First-principles data

According to LAK on r2SCAN geometries, an O atom (bonded to 1 In, 1 Ga and 1 Zn; to 1 In, 1 Ga and 2 Zn without the defect; 2.50 Å from the defect) at an O vacancy (charge +2; the missing O was bonded to 1 Ga and 2 Zn; nearest metals Zn at 2.3 Å, Zn at 2.4 Å, Ga at 2.5 Å, Zn at 2.9 Å and Ga at 3.0 Å) in amorphous In-Ga-Zn-O (In:Ga:Zn = 1:3:6) (remark: such values missed their lab check; a learned potential made the glass) has a ¹⁷O quadrupolar coupling constant C_Q of 4.11 MHz.
According to HSE06 on r2SCAN geometries, an O atom (bonded to 1 Ga and 2 Zn; 3.44 Å from the defect) at an O vacancy holding one H (charge -1; as H on metal; the missing O was bonded to 3 Ga; nearest metals Ga at 1.6 Å, Ga at 1.7 Å, Ga at 2.2 Å, Zn at 3.3 Å and Ga at 3.5 Å) in amorphous Ga-Zn-O with Ga:Zn = 2:1 (remark: such values missed their lab check; a learned potential made the glass; metals trap two of the electrons) has a ¹⁷O quadrupolar coupling constant C_Q of 5.83 MHz.
According to LAK on r2SCAN geometries, an O atom (bonded to 3 In and 1 Zn at 2.07 to 2.27 Å) in amorphous In-Ga-Zn oxide (In:Ga:Zn = 10:1:1) (defect-free, quenched sample 7) (remark: such values missed their lab check; a learned potential made the glass) has a ¹⁷O quadrupolar coupling constant C_Q of 2.79 MHz.
According to HSE06 on r2SCAN geometries, an O atom (bonded to 1 In, 1 Ga and 1 Zn; 3.41 Å from the defect) at an O vacancy (charge 0; the missing O was bonded to 2 Ga and 1 Zn; nearest metals Ga at 1.6 Å, Zn at 1.7 Å, Ga at 2.2 Å, Ga at 2.6 Å and In at 3.3 Å) in amorphous In-Ga-Zn oxide (In:Ga:Zn = 1:4:1) (remark: such values missed their lab check; a learned potential made the glass) has a ¹⁷O quadrupolar coupling constant C_Q of -4.13 MHz.
At the LAK on r2SCAN geometries level, an O atom (bonded to 1 Ga and 3 Zn; 3.99 Å from the defect) at an O vacancy holding one H (charge +1; as H on metal; the missing O was bonded to 1 Ga and 3 Zn; nearest metals Ga at 1.8 Å, Zn at 2.3 Å, Zn at 2.4 Å, Zn at 2.5 Å and Zn at 3.6 Å) in amorphous Ga-Zn-O with Ga:Zn = 1:2 (remark: such values missed their lab check; a learned potential made the glass; the sign means little, as η is near 1) shows a ¹⁷O quadrupolar coupling constant C_Q of -3.14 MHz.
According to DFT-r2SCAN, an O atom (bonded to 2 In, 1 Ga and 1 Zn; 2.83 Å from the defect) at interstitial H (charge -1; as H on metal; nearest metals Zn at 1.6 Å, Zn at 1.8 Å, In at 2.6 Å, Ga at 3.1 Å and Ga at 3.4 Å) in amorphous In-Ga-Zn-O (In:Ga:Zn = 2:3:1) (remark: such values missed their lab check; a learned potential made the glass; usually not the lowest form at this charge; includes a lasting rearrangement of the glass) has a ¹⁷O quadrupolar coupling constant C_Q of -1.85 MHz and an EFG asymmetry parameter η of 0.75.
At the DFT-r2SCAN level, an O atom (bonded to 2 Ga and 1 Zn; 3.19 Å from the defect) at an O vacancy holding one H (charge +1; as H on metal; the missing O was bonded to 2 Ga and 1 Zn; nearest metals Ga at 1.7 Å, Zn at 2.1 Å, Ga at 2.4 Å, Zn at 3.5 Å and Zn at 3.6 Å) in amorphous In-Ga-Zn-O (In:Ga:Zn = 1:1:2) (remark: such values missed their lab check; a learned potential made the glass) shows a ¹⁷O quadrupolar coupling constant C_Q of 5.44 MHz and an EFG asymmetry parameter η of 0.17.
At the DFT-r2SCAN level, an O atom (bonded to 1 In, 1 Ga and 1 Zn; 3.34 Å from the defect) at an O vacancy (charge 0; the missing O was bonded to 1 In and 2 Zn; nearest metals Zn at 1.2 Å, In at 1.8 Å, Zn at 2.5 Å, Zn at 3.3 Å and Zn at 3.3 Å) in amorphous In-Ga-Zn-O (In:Ga:Zn = 2:1:3) (remark: such values missed their lab check; a learned potential made the glass) shows a ¹⁷O quadrupolar coupling constant C_Q of 4.45 MHz and an EFG asymmetry parameter η of 0.56.
At the DFT-r2SCAN level, an O atom (bonded to 1 In and 2 Ga; 3.36 Å from the defect) at interstitial H (charge -1; as a hydroxyl; nearest metals Ga at 2.6 Å, Ga at 2.6 Å, Ga at 2.8 Å, Ga at 2.8 Å and In at 3.0 Å) in amorphous In-Ga-O with In:Ga = 1:5 (remark: such values missed their lab check; a learned potential made the glass; the structure isn't a minimum in HSE06; metals trap two of the electrons, and in HSE06 such forms are almost never as stable as charge +1; includes a lasting rearrangement of the glass) shows a ¹⁷O quadrupolar coupling constant C_Q of 4.26 MHz and an EFG asymmetry parameter η of 0.77.
According to HSE06 on r2SCAN geometries, an O atom (bonded to 2 In and 1 Zn; to 3 In and 1 Zn without the defect; 3.26 Å from the defect) at an O vacancy (charge 0; the missing O was bonded to 2 In and 2 Zn; nearest metals In at 1.7 Å, Zn at 2.1 Å, Zn at 2.4 Å, In at 2.6 Å and Zn at 3.2 Å) in amorphous In-Zn oxide (In:Zn = 1:2) (remark: such values missed their lab check; a learned potential made the glass; it may ionize in a larger cell; the sign means little, as η is near 1) has a ¹⁷O quadrupolar coupling constant C_Q of 1.92 MHz.
According to HSE06 on r2SCAN geometries, an O atom (bonded to 2 In and 2 Zn; 3.30 Å from the defect) at an O vacancy with one H 4.1 Å away (charge -1; as H on metal; the missing O was bonded to 2 In and 2 Zn; the metals nearest to the vacant site are Zn at 1.6 Å, In at 1.8 Å, In at 2.5 Å, In at 3.1 Å and Zn at 3.3 Å) in amorphous In-Zn-O with In:Zn = 1:1 (remark: such values missed their lab check; a learned potential made the glass; metals trap two of the electrons, and in HSE06 such forms are almost never as stable as charge +1) has a ¹⁷O quadrupolar coupling constant C_Q of -2.29 MHz.
According to DFT-r2SCAN, an O atom (bonded to 2 In and 2 Ga; to 1 In and 2 Ga without the defect; 3.36 Å from the defect) at interstitial H (charge +1; as a hydroxyl; nearest metals Ga at 2.5 Å, In at 2.6 Å, Ga at 2.7 Å, Ga at 2.8 Å and In at 3.2 Å) in amorphous In-Ga oxide (In:Ga = 1:2) (remark: such values missed their lab check; a learned potential made the glass) has a ¹⁷O quadrupolar coupling constant C_Q of -3.37 MHz and an EFG asymmetry parameter η of 0.49.
At the LAK on r2SCAN geometries level, an O atom (bonded to 1 In, 1 Ga and 1 Zn at 1.82 to 2.14 Å) (the lower in coupling of 2 such) in amorphous In-Ga-Zn-O (In:Ga:Zn = 3:2:1) (sample 6, generated by quenching, no defect introduced) (remark: such values missed their lab check; a learned potential made the glass) shows a ¹⁷O quadrupolar coupling constant C_Q of 4.37 MHz.
According to DFT-r2SCAN, an O atom (bonded to 3 In and 1 Zn; 2.78 Å from the defect) at interstitial H (charge +1; as a hydroxyl; nearest metals Ga at 2.4 Å, Ga at 2.6 Å, In at 2.8 Å, In at 3.1 Å and Zn at 3.3 Å) in a-InGaZnO4 at a low density of 5.24 g/cm³ (remark: such values missed their lab check; a learned potential made the glass; includes a lasting rearrangement of the glass; the sign means little, as η is near 1) has a ¹⁷O quadrupolar coupling constant C_Q of 2.92 MHz and an EFG asymmetry parameter η of 0.92.
At the LAK on r2SCAN geometries level, an O atom (bonded to 3 Ga; 3.12 Å from the defect) at an O vacancy holding two H (charge +2; as one H on metal and a hydroxyl; the missing O was bonded to 3 Ga; nearest metals Ga at 1.8 Å, Ga at 1.8 Å, Ga at 2.3 Å, Ga at 2.9 Å and Ga at 3.3 Å) in Ga2O3 in the amorphous state (remark: such values missed their lab check; a learned potential made the glass) shows a ¹⁷O quadrupolar coupling constant C_Q of 5.44 MHz.
At the LAK on r2SCAN geometries level, an O atom (bonded to 1 In and 2 Ga at 1.84 to 2.12 Å) in amorphous In-Ga-O with In:Ga = 3:1 (sample 5, generated by quenching, no defect introduced) (remark: such values missed their lab check; a learned potential made the glass) shows a ¹⁷O quadrupolar coupling constant C_Q of 5.02 MHz.
At the LAK on r2SCAN geometries level, an O atom (bonded to 2 Ga and 1 Zn at 1.82 to 2.04 Å) in amorphous Ga-Zn-O with Ga:Zn = 5:1 (sample 7, generated by quenching, no defect introduced) (remark: such values missed their lab check; a learned potential made the glass) shows a ¹⁷O quadrupolar coupling constant C_Q of 5.65 MHz.
According to LAK on r2SCAN geometries, an O atom (bonded to 2 In and 1 Ga at 1.98 to 2.14 Å) in amorphous In-Ga-Zn-O (In:Ga:Zn = 3:1:1) (sample 5, generated by quenching, no defect introduced) (remark: such values missed their lab check; a learned potential made the glass) has a ¹⁷O quadrupolar coupling constant C_Q of 5.19 MHz.
According to HSE06 on r2SCAN geometries, an O atom (bonded to 2 In and 2 Ga; 2.89 Å from the defect) at an O vacancy (charge +2; the missing O was bonded to 3 In and 1 Ga; nearest metals In at 2.3 Å, Ga at 2.4 Å, In at 2.5 Å, In at 3.2 Å and Ga at 3.5 Å) in amorphous In-Ga-O with In:Ga = 2:1 (remark: such values missed their lab check; a learned potential made the glass) has a ¹⁷O quadrupolar coupling constant C_Q of -5.93 MHz.
At the LAK on r2SCAN geometries level, an O atom (bonded to 1 Ga and 2 Zn; 3.21 Å from the defect) at interstitial H (charge -1; as a hydroxyl; nearest metals Zn at 2.6 Å, Ga at 2.6 Å, Zn at 2.7 Å, Zn at 2.8 Å and Ga at 2.9 Å) in amorphous Ga-Zn-O with Ga:Zn = 1:1 (remark: such values missed their lab check; a learned potential made the glass; metals trap two of the electrons; the sign means little, as η is near 1) shows a ¹⁷O quadrupolar coupling constant C_Q of -3.53 MHz.
At the HSE06 on r2SCAN geometries level, an O atom (neighbours In at 2.00 Å (which has 4 O), In at 2.12 Å (6 O), In at 2.16 Å (6 O); 2.0 Å from the defect) at an O vacancy (charge +2; the missing O was bonded to 3 In and 1 Zn; nearest metals In at 2.0 Å, Zn at 2.4 Å, In at 2.5 Å, In at 2.6 Å and Zn at 3.2 Å) in amorphous In-Zn-O with In:Zn = 2:1 (remark: such values missed their lab check; a learned potential made the glass) shows a ¹⁷O quadrupolar coupling constant C_Q of 5.72 MHz and an EFG asymmetry parameter η of 0.85.
At the LAK on r2SCAN geometries level, an O atom (bonded to 2 In and 2 Zn at 1.89 to 2.15 Å) in amorphous In-Ga-Zn oxide (In:Ga:Zn = 2:1:2) (defect-free, quenched sample 6) (remark: such values missed their lab check; a learned potential made the glass) shows a ¹⁷O quadrupolar coupling constant C_Q of 2.20 MHz.
At the r2SCAN with semicore states level, an O atom (bonded to 1 In and 2 Ga at 1.87 to 2.16 Å) in amorphous In-Ga-O with In:Ga = 1:1 (sample 5, generated by quenching, no defect introduced) (remark: such values missed their lab check; a learned potential made the glass) shows a ¹⁷O quadrupolar coupling constant C_Q of 5.71 MHz.
At the LAK on r2SCAN geometries level, an O atom (bonded to 4 In; 2.98 Å from the defect) at an O vacancy holding two H (charge +2; as one H on metal and a hydroxyl; the missing O was bonded to 3 In; nearest metals In at 2.0 Å, In at 2.3 Å, In at 2.7 Å, Zn at 2.8 Å and In at 3.5 Å) in amorphous In-Zn-O with In:Zn = 5:1 (remark: such values missed their lab check; a learned potential made the glass) shows a ¹⁷O quadrupolar coupling constant C_Q of 1.86 MHz.